Calculated properties

Calculations on monoclinic Zr2Ti3S2 (space group C2/m) with DFT-r2SCAN yield a R at λ = 450 nm of 53 %, a R at λ = 550 nm of 53 %, a R at λ = 633 nm of 56 % and a R at λ = 650 nm of 56 %.
With DFT-r2SCAN, we obtain for LiSrBO3 (space group P21/c) a CBM effective mass of 0.57 mₑ.
With DFT-r2SCAN, we obtain for CuInSn2 (space group R3m) an interband part of Im ε(ω) at a photon energy of 0.5 eV of 76, an interband part of Im ε(ω) at a photon energy of 0.75 eV of 92, an interband part of Im ε(ω) at a photon energy of 1 eV of 78, an interband part of Im ε(ω) at a photon energy of 1.25 eV of 49, an interband part of Im ε(ω) at a photon energy of 1.5 eV of 31 and an interband part of Im ε(ω) at a photon energy of 2 eV of 19.
With DFT-r2SCAN, we obtain for cubic TaCoNi4 (space group F-43m) a R at λ = 450 nm of 52 %, a R at λ = 550 nm of 56 %, a R at λ = 633 nm of 61 % and a R at λ = 650 nm of 62 %.
Calculations on tetragonal Hf2Ni2Rh4B (space group I4/mmm) with DFT-r2SCAN yield a real part of the relative permittivity at 633 nm of 13 and an imaginary dielectric function ε_2(633 nm) of 28.
Calculations on orthorhombic La3Ni2Pd2Si4 (space group Immm) with DFT-r2SCAN yield a Pd 4d orbital occupancy per atom of 9.2, an occupied Pd 4d band center relative to the Fermi level of -3.77 eV, a Si 3p orbital occupancy per atom of 3.0 and an occupied Si 3p band center relative to the Fermi level of -2.76 eV.
With DFT-r2SCAN, we obtain for orthorhombic SrCaZnSi3 (space group Fmmm) a stiffness matrix element C11 of 160 GPa, a stiffness matrix element C12 of 23.2 GPa, a stiffness matrix element C13 of 48.7 GPa, a stiffness matrix element C22 of 91.2 GPa, a stiffness matrix element C23 of 27.0 GPa and a stiffness matrix element C33 of 162 GPa.
With DFT-r2SCAN, we obtain for hexagonal La5Pb3 (space group P6_3/mcm) a Curie point of 317 K, a magnetic ordering temperature in the mean-field approximation of 512 K, a Weiss temperature of 450 K and a magnon bandwidth of 955 meV.
With r2SCAN+rVV10, we obtain for KNaAs3 (space group Fmmm) a mean atomic volume of 27 Å³ per atom.
With DFT-r2SCAN, we obtain for orthorhombic La4Ni3Pd (space group Pmm2) a width of the energy range where the principal components of Re ε differ in sign of 0.00 eV and an average interband dielectric loss factor ε″ over the 800–2500 nm band of 26.
Calculations on monoclinic ZrV3O9 (space group Cc) with r2SCAN+U yield a normalized volume derivative of the magnetic moment, (V/M)(dM/dV) of 0.15 and a bulk modulus (K) of 33.8 GPa.
With DFT-r2SCAN, we obtain for hexagonal Ti3Ni2IrGa3 (space group P-62m) a minimum Ni–Ga interatomic distance of 2.48 Å, a minimum Ir–Ga interatomic distance of 2.58 Å and a minimum Ti–Ni interatomic distance of 2.66 Å.
With DFT-r2SCAN, we obtain for Sr2ZnSi (space group Amm2) a real part of the relative permittivity at 633 nm of 0.84 and an imaginary dielectric function ε_2(633 nm) of 11.
With DFT-r2SCAN, we obtain for rhombohedral Ca3NiCu2Al6 (space group R-3m) an interband part of Im ε(ω) at a photon energy of 0.5 eV of 46, an interband part of Im ε(ω) at a photon energy of 0.75 eV of 34, an interband part of Im ε(ω) at a photon energy of 1 eV of 35, an interband part of Im ε(ω) at a photon energy of 1.25 eV of 35, an interband part of Im ε(ω) at a photon energy of 1.5 eV of 29 and an interband part of Im ε(ω) at a photon energy of 2 eV of 16.
Calculations on orthorhombic Mg5RhPd6 (space group Immm) with DFT-r2SCAN yield a R at λ = 450 nm of 59 %, a R at λ = 550 nm of 65 %, a R at λ = 633 nm of 66 % and a R at λ = 650 nm of 66 %.
Calculations on tetragonal Sc2Rh5SnGe2 (space group P4/mbm) with DFT-r2SCAN yield a main component V_zz of the EFG tensor at Ge of -5.37 ×10²¹ V/m², a Ge quadrupolar asymmetry parameter η_Q of 0.01, a size of the Ge NMR quadrupolar coupling C_Q of 25.4 MHz and a maximum germanium nuclear quadrupole resonance (NQR) frequency of 4.24 MHz.
Calculations on orthorhombic ZrAg3 (space group Pmmn) with DFT-r2SCAN yield a volume-normalized absorption cross section of a small nanosphere in water (400–700 nm) of 21 μm²/μm³ and a volume-normalized absorption cross section of a small nanosphere in water (700–1350 nm) of 5.5 μm²/μm³.
With r2SCAN+U, we obtain for tetragonal BaLaCuCoO5 (space group P4mm) a mean atomic volume of 13 Å³ per atom.
With r2SCAN+rVV10, we obtain for C13H9AlBCl6N (space group P-1) an electron effective mass along an axis tilted 25 degrees from [11−1] of 2.6 mₑ, an electron effective mass along an axis tilted 14 degrees from [011] of 3.9 mₑ and an electron effective mass m* along a direction tilted 6° from the reciprocal axis a* of 18 mₑ.
With DFT-HSE06, we obtain for Na2ThPuTe4 (space group P2/m) a calculated bandgap energy of 0.0 eV.
Calculations on monoclinic MgTi11O20 (space group Cm) with r2SCAN+U yield a main component V_zz of the EFG tensor at Mg of 0.89 ×10²¹ V/m², a Mg quadrupolar asymmetry parameter η_Q of 0.17, a size of the Mg NMR quadrupolar coupling C_Q of 4.27 MHz and a maximum magnesium nuclear quadrupole resonance (NQR) frequency of 1.27 MHz.
Calculations on LiBe2AlTe4 (space group I-42m) with r2SCAN shifted to the HSE06 gap with spin–orbit coupling yield an index of refraction at 589 nm for light polarized perpendicular to the c-axis of 2.71 and a refractive index n_c at 589 nm of 2.74.
Calculations on orthorhombic MnSnCl4 (space group Pmn2_1) with r2SCAN+U+rVV10 yield a CBM effective mass of 0.55 mₑ.
With r2SCAN+U+rVV10, we obtain for monoclinic C10H18MnN4O10 (space group C2/m) an electron m* (∥ b) of 3.5 mₑ, an electron effective mass m* along a direction tilted 3° from the reciprocal axis a* of 5.1 mₑ and a conduction-band effective mass at 3° from the c axis of 11 mₑ.